Calculations on the initial uptake of tricarbonyl(trimethylenemethane)ruthenium after the inhibitor aniline (100 Pa; a layer with a one-molecule gap in each cell wherever it stays) on bare Ru(0001) versus amorphous Si2N2O with 1.7 NH2, 3.4 OH and 3.4 NH per nm² (gas-phase precursor at a pressure of 10 Pa) with transition-state theory on optB88-vdW//r2SCAN+rVV10 (no better than guessing on published processes) (remark: r2SCAN+rVV10 missed its lab check on sticking probabilities; first steps on ideal surfaces, not a film's selectivity; one patch of a glass that a learned potential made; the limits are for a further step that takes 1 s or no time; the slab has a lower form; this approach missed its lab check on selectivity; uptake on Ru(0001) may be too high) yield a lower limit of log10 r_uptake(Ru(0001)) − log10 r_uptake(Si2N2O) at 150 °C of 6.9, a lower limit of log10 r_uptake(Ru(0001)) − log10 r_uptake(Si2N2O) at 250 °C of 6.5, a lower limit of log10 r_uptake(Ru(0001)) − log10 r_uptake(Si2N2O) at 350 °C of 6.2, an upper end of the range of log10(rate on Ru(0001) / rate on Si2N2O) for uptake at 150 °C of 10.9, an upper end of the range of log10(rate on Ru(0001) / rate on Si2N2O) for uptake at 250 °C of 11.8 and an upper end of the range of log10(rate on Ru(0001) / rate on Si2N2O) for uptake at 350 °C of 10.5.
With G₀W₀@r2SCAN + r2SCAN relaxation energies, we obtain for silicon on the oxygen site in cubic Y2O3 [Ia-3, #206] (remark: an unsure finite-size correction; a charge may not be stable; the host's gap may be too narrow; the carriers probably lie mostly on the host's atoms; not converged with the cell's size; not checked against measurements) an E(4+/5+) - E_VBM of 2.07 eV.